First-principles data

| Compound | Space group | System | Functional | Remark | Result |
|---|---|---|---|---|---|
| BaWF6 | Fm-3m | - | optB88-vdW | doubtful: the average over energy may be far from the value at the Fermi level itself, and can even change the other way | electronic density of states near the Fermi level (within about 0.2 eV) 1.942 states/eV per atom |
| pentacopper silicide (Cu5Si) | #189 | -3% [11-20] uniaxial strain | DFT (PBEsol) | - | electronic density of states near the Fermi level (within about 0.2 eV) 0.293 states/eV per atom; energy relative to the unstrained structure 4.032 meV/atom; uniaxial tensile stress (negative in compression) -3.133 GPa |
| Sr3CuAg2As3 | #155 | under an applied pressure of 4 GPa | DFT (PBEsol) | - | electronic density of states near the Fermi level (within about 0.2 eV) 0.194 states/eV per atom |
| β1-Cu3Al | Fm-3m | +1% biaxial strain in the (111) plane | HSE06 hybrid DFT | - | electronic density of states near the Fermi level (within about 0.2 eV) 0.222 states/eV per atom; mean Fermi speed 14.33 10⁵ m/s; energy relative to the unstrained structure 1.641 meV/atom; half-trace of the in-plane stress tensor (compression negative) 2.438 GPa |